According to transition-state theory on rev-vdW-DF2//r2SCAN+rVV10 (no better than guessing on published processes), the initial uptake of (tert-butylimido)tris(dimethylamido)tantalum after the inhibitor aniline (100 Pa; a layer with a one-molecule gap in each cell wherever it stays) on bare Ru(0001) versus amorphous SiO2 with 4.1 OH per nm² (precursor at 10 Pa) (remark: this method missed its lab check on sticking probabilities; first steps on ideal surfaces, not a film's selectivity; one patch of a glass that a learned potential made; the slab has a lower form; this approach missed its lab check on selectivity; uptake on Ru(0001) may be too high) has a log10 of the uptake rate ratio of Ru(0001) to SiO2 at 150 °C of 0.0.